First-principles data

amorphous In-Ga-Zn oxide (In:Ga:Zn = 2:1:3), Zn atom (with a share of the trapped electrons; neighbours O at 1.93, 2.00 and 2.01 Å; nearest metal In at 2.52 Å; 1.86 Å from the defect) at an O vacancy (charge 0; the missing O was bonded to 3 In and 1 Zn; nearest metals In at 1.7 Å, Zn at 1.9 Å, In at 2.5 Å, In at 2.6 Å and In at 3.2 Å); r²SCAN (remark: a learned potential made the glass; includes a lasting rearrangement of the glass); number of s electrons gained within the atom's sphere on introducing the defect 0.08
amorphous indium-zinc oxide (1:5 In:Zn), Zn atom (with a share of the trapped electrons; neighbours O at 1.87 and 2.00 Å; nearest metal Zn at 2.35 Å; 1.99 Å from the defect) at an O vacancy holding one H (charge -1; as H on metal; the missing O was bonded to 1 In and 3 Zn; nearest metals Zn at 1.9 Å, Zn at 2.0 Å, Zn at 2.1 Å, In at 2.6 Å and Zn at 3.1 Å); r²SCAN (remark: a learned potential made the glass; metals trap two of the electrons, and in HSE06 such forms are almost never as stable as charge +1); number of s electrons gained within the atom's sphere on introducing the defect 0.14
amorphous mixed oxide of indium, gallium and zinc in the atomic proportions 5:1:3, In atom (with a share of the trapped electrons; neighbours O at 2.15, 2.18, 2.18 and 2.22 Å; nearest metal In at 2.90 Å; 1.77 Å from the defect) at an O vacancy holding one H (charge -1; as H on metal; the missing O was bonded to 4 In; nearest metals In at 1.7 Å, In at 1.8 Å, In at 2.2 Å, In at 2.4 Å and Zn at 3.2 Å); r²SCAN (remark: a learned potential made the glass; it may ionize in a larger cell; metals trap two of the electrons, and in HSE06 such forms are almost never as stable as charge +1); number of s electrons gained within the atom's sphere on introducing the defect 0.08
amorphous In-Zn oxide (In:Zn = 1:1), Zn atom (with a share of the trapped electrons; neighbours O at 1.87, 1.94 and 2.05 Å; nearest metal In at 2.71 Å; 2.23 Å from the defect) at an O vacancy (charge 0; the missing O was bonded to 1 In and 3 Zn; nearest metals In at 1.5 Å, Zn at 1.9 Å, Zn at 2.2 Å, Zn at 2.9 Å and Zn at 3.3 Å); r²SCAN (remark: a learned potential made the glass); number of s electrons gained within the atom's sphere on introducing the defect 0.05
amorphous gallium-zinc oxide (1:2 Ga:Zn), Ga atom (with a share of the trapped electrons; neighbours O at 1.83, 1.91 and 1.91 Å; nearest metal Ga at 2.52 Å; 1.5 Å from the defect) at an O vacancy with one H 2.8 Å away (charge -1; as H on metal; the missing O was bonded to 3 Ga; the metals nearest to the vacant site are Ga at 1.5 Å, Ga at 1.6 Å, Ga at 2.5 Å, Zn at 3.3 Å and Zn at 3.7 Å); r²SCAN (remark: a learned potential made the glass; metals trap two of the electrons, and in HSE06 such forms are almost never as stable as charge +1); number of s electrons gained within the atom's sphere on introducing the defect 0.07
amorphous mixed oxide of indium, gallium and zinc in the atomic proportions 2:1:1, In atom (with a share of the trapped electrons; neighbours O at 2.12, 2.14, 2.16 and 2.45 Å; nearest metal Zn at 2.75 Å; 3.15 Å from the defect) at interstitial H (charge -1; as a hydroxyl; nearest metals Zn at 2.4 Å, Zn at 2.4 Å, Ga at 2.8 Å, In at 2.9 Å and Ga at 3.0 Å); r²SCAN (remark: a learned potential made the glass; it may ionize in a larger cell; metals trap two of the electrons, and in HSE06 such forms are almost never as stable as charge +1); number of s electrons gained within the atom's sphere on introducing the defect 0.11
amorphous InGaZnO4 (cooled at 3 K/ps), In atom (with a share of the trapped electrons; neighbours O at 2.05, 2.20 and 2.29 Å; H at 1.79 Å; nearest metal In at 2.85 Å; 1.79 Å from the defect) at an O vacancy with one H 2.9 Å away (charge -1; as H on metal; the missing O was bonded to 3 In; the metals nearest to the vacant site are In at 1.9 Å, In at 1.9 Å, In at 2.0 Å, Zn at 2.9 Å and Ga at 3.5 Å); r²SCAN (remark: a learned potential made the glass; metals trap two of the electrons, and in HSE06 such forms are almost never as stable as charge +1; includes a lasting rearrangement of the glass); number of s electrons gained within the atom's sphere on introducing the defect 0.10
amorphous In-Ga oxide (In:Ga = 2:1), In atom (with a share of the trapped electrons; neighbours O at 2.13, 2.16, 2.19, 2.35 and 2.37 Å; nearest metal In at 3.14 Å; 1.92 Å from the defect) at an O vacancy (charge 0; the missing O was bonded to 4 In; nearest metals In at 1.7 Å, In at 1.9 Å, In at 2.3 Å, In at 2.4 Å and Ga at 3.5 Å); r²SCAN (remark: a learned potential made the glass; it may ionize in a larger cell); number of s electrons gained within the atom's sphere on introducing the defect 0.07
amorphous mixed oxide of indium, gallium and zinc in the atomic proportions 1:2:1, Ga atom (with a share of the trapped electrons; neighbours O at 1.93, 1.94, 1.97 and 2.06 Å; nearest metal In at 2.72 Å; 1.79 Å from the defect) at an O vacancy with one H 3.3 Å away (charge -1; as H on metal; the missing O was bonded to 2 Ga and 1 Zn; the metals nearest to the vacant site are In at 1.5 Å, Ga at 1.8 Å, Zn at 2.1 Å, In at 3.2 Å and Ga at 3.3 Å); r²SCAN (remark: a learned potential made the glass; metals trap two of the electrons, and in HSE06 such forms are almost never as stable as charge +1); number of s electrons gained within the atom's sphere on introducing the defect 0.07
a-In2O3, In atom (with a share of the trapped electrons; neighbours O at 2.08, 2.22 and 2.26 Å; nearest metal In at 2.93 Å; 3.18 Å from the defect) at interstitial H (charge -1; as a hydroxyl; nearest metals In at 2.4 Å, In at 2.6 Å, In at 2.6 Å, In at 2.9 Å and In at 2.9 Å); r²SCAN (remark: a learned potential made the glass; it may ionize in a larger cell; metals trap two of the electrons, and in HSE06 such forms are almost never as stable as charge +1; includes a lasting rearrangement of the glass); number of s electrons gained within the atom's sphere on introducing the defect 0.17